When a Na2KAsO4(100) slab (space group I-42m) (11.5 Å film) is calculated with r2SCAN+D3(BJ)-ATM, the ionisation energy is 6.57 eV.
When a ZrGeO4(010) slab (space group Cmmm) (6.8 Å film) is calculated with GGA-PBE, the electron affinity (EA) is 5.61 eV.
We ran GGA-PBE on a two-dimensional (2D) nanosheet of In6Te2SSe3 (remark: doubtful) and found that its electron affinity (EA) is 4.30 eV.
When the (001) surface of NaBiO2 (space group C2/c) (9.6 Å film) is calculated with SevenNet-l3i5 (machine-learned potential), the E_surf is 0.30 J/m^2.
When substitutional sulfur on the chlorine site in cubic antiperovskite Na3OCl (1 in 8) is calculated with mBJ, the total magnetization of the cell is 1 μ_B and the largest local spin magnetic moment μ_spin is 0.117 μ_B.
When a monoclinic WZnO4(010) slab (11.6 Å film) is calculated with vdW-DF-cx, the E_surf is 0.66 J/m^2.
When substitutional iron on the cobalt site in stannite-type SnCoCu2S4 (1 in 4) is calculated with r2SCAN+rVV10 (remark: doubtful: it includes the strain energy of another functional's geometry), the substitution energy is -0.04 eV.
When a neutral vacancy on the germanium sublattice in PbGe (space group F-43m) (32-atom cell) is calculated with vdW-DF-C09, the average DOS within approximately ±0.4 eV of the Fermi level is 0.366 states/eV per atom.
When the (001) surface of Ir2Al9 (space group P21/c) (8.7 Å film) is calculated with PET-MAD-S 1.6 (machine-learned potential), the E_surf is 1.79 J/m^2.
When MoWSe6 (space group P4cc) is calculated with PBE+D3(BJ), the theoretical energy gap is 0.28 eV.
When a Be4Mg2P3N(010) slab (space group Cm) (5.3 Å film) is calculated with vdW-DF-cx (remark: doubtful: it includes the strain energy of another functional's geometry), the E_surf is 1.20 J/m^2.
We ran GGA-PBEsol on a neutral vacancy on the hafnium sublattice in NbHfCN (space group P-6m2) (32-atom cell) and found that its average outward breathing displacement of the defect's nearest neighbours is 0.053 angstrom and its maximum displacement of a host atom from its unrelaxed position is 0.070 angstrom.
We ran GGA-PBE on a MoNbAs4(100) slab (space group C2/m) (4.2 Å film) and found that its average DOS within approximately ±0.2 eV of the Fermi level is 1.044 states/eV per atom.
We ran GGA-PBEsol on a (001) thin film of ordered Ga0.2Al0.8 (about 12 Å thick ({311} on the underlying cubic axes), with Zn for the outermost Al) and found that its electron work function is 4.37 eV.
We ran vdW-DF-C09 on the (11-20) surface of NaSnN (space group P63mc) (8.3 Å film) (remark: doubtful: it includes the strain energy of another functional's geometry) and found that its E_surf is 1.08 J/m^2.
We ran r²SCAN on Ga2AlIn3P2As4 (space group C222) (remark: doubtful: it includes the strain energy of another functional's geometry) and found that its E_form is -0.44 eV/atom.